Simulation summary

| Formula | Symmetry | Case | Theory | Site-to-site spread (max − min) in ⁹⁹Ru Mössbauer isomer shift [mm/s] | Nuclear quadrupole coupling of Ru-99 [mm/s] |
|---|---|---|---|---|---|
| CsCl-type ruthenium monosilicide | Pm-3m, #221 | element: Ru | r²SCAN | 0.00 | 0.00 |